Computed values

Within DFT-r2SCAN, TiNiSi-type NiMnGe is found to have a modulus of elasticity in shear of 52 GPa and an elastic modulus of 137 GPa.

GaCrVN in P63mc, No. 186 was studied in DFT-r2SCAN, where its modulus of elasticity in shear equals 113 GPa and its elastic modulus equals 273 GPa.

Within DFT-r2SCAN, TbMo2Fe10 in Immm is found to have a modulus of elasticity in shear of 76 GPa and an elastic modulus of 198 GPa.

Hf2Ti6MnB18 in R-3m was studied in DFT-r2SCAN, where its modulus of elasticity in shear equals 243 GPa and its elastic modulus equals 548 GPa.

MnK2Te2 in Ibam, No. 72 was studied in r2SCAN+rVV10, where its modulus of elasticity in shear equals 8 GPa and its elastic modulus equals 22 GPa.

Within DFT-r2SCAN, Si2O3F2 in P6mm, No. 183 is found to have a modulus of elasticity in shear of 20 GPa and an elastic modulus of 51 GPa.

Within DFT-r2SCAN, IrMnB in Pm, No. 6 is found to have a modulus of elasticity in shear of 89 GPa and an elastic modulus of 232 GPa.

Cr2Ho5O12 in C2, No. 5 was studied in r2SCAN+U, where its modulus of elasticity in shear equals 81 GPa and its elastic modulus equals 211 GPa.

Within DFT-r2SCAN, W3Mo4Mn in Im-3m is found to have a modulus of elasticity in shear of 122 GPa and an elastic modulus of 318 GPa.

Within DFT-r2SCAN, MoMn2C in Cmcm is found to have a modulus of elasticity in shear of 96 GPa and an elastic modulus of 242 GPa.

Within DFT-PBEsol, Cr2FeP3 in Pnma is found to have a modulus of elasticity in shear of 144 GPa and an elastic modulus of 352 GPa.

Within r2SCAN+rVV10, Be7Mg5As8 in P21/m, No. 11 is found to have a modulus of elasticity in shear of 47 GPa and an elastic modulus of 117 GPa.

Within r2SCAN+rVV10, IrYTe in F-43m, No. 216 is found to have a modulus of elasticity in shear of 54 GPa and an elastic modulus of 141 GPa.

Within DFT-r2SCAN, Co2FeMg in R-3m, No. 166 is found to have a modulus of elasticity in shear of 63 GPa and an elastic modulus of 163 GPa.

WTiTh2N6 in R3, No. 146 was studied in DFT-r2SCAN, where its modulus of elasticity in shear equals 76 GPa and its elastic modulus equals 201 GPa.

Te2O4I in P-1, No. 2 was studied in r2SCAN+rVV10, where its modulus of elasticity in shear equals 7 GPa and its elastic modulus equals 18 GPa.

Within r2SCAN+U, NiCaO2 in R-3m, No. 166 is found to have a modulus of elasticity in shear of 88 GPa and an elastic modulus of 223 GPa.

Within r2SCAN+U, VAl2O4 in P4122, No. 91 is found to have a modulus of elasticity in shear of 112 GPa and an elastic modulus of 287 GPa.

Within DFT-r2SCAN, PdFeYAs2 in P3m1, No. 156 is found to have a modulus of elasticity in shear of 38 GPa and an elastic modulus of 100 GPa.

AlZnMn2 in Fm-3m, No. 225 was studied in DFT-r2SCAN, where its modulus of elasticity in shear equals 39 GPa and its elastic modulus equals 101 GPa.

B6S in R-3m, No. 166 was studied in r2SCAN+rVV10, where its modulus of elasticity in shear equals 153 GPa and its elastic modulus equals 364 GPa.

RhScSi in Pnma, No. 62 was studied in DFT-r2SCAN, where its modulus of elasticity in shear equals 82 GPa and its elastic modulus equals 210 GPa.

Within DFT-r2SCAN, IrCo3Zn2S8 in P4332, No. 212 is found to have a modulus of elasticity in shear of 61 GPa and an elastic modulus of 156 GPa.

Within DFT-PBEsol, Ir3ZrRhBi3O14 in R-3m, No. 166 is found to have a modulus of elasticity in shear of 93 GPa and an elastic modulus of 245 GPa.